Calculated properties

formula; method; remark; ΔE relative to R3m [meV atom⁻¹]
3C-SiC; vdW-DF-C09; doubtful: it includes the strain energy of another functional's geometry; -0.92